Compound & Space group & System & Method & Remark & Atomic magnetic moment of molybdenum [μ_B] \\
\hline
Cu (copper) & Fm$\bar{3}$m, #225 & molybdenum as a solute on the (100) face, Mo embedded in the topmost layer midway between steps, replacing one Cu, Mo–Mo spacing 7.6 Å parallel to the steps, which run along [011] between 11.4 Å terraces on non-reconstructed vicinal (9 $\bar{1}$ 1) & r2SCAN+rVV10 on rescaled PBEsol geometries & relaxed with another moment than this method's & 2.6 \\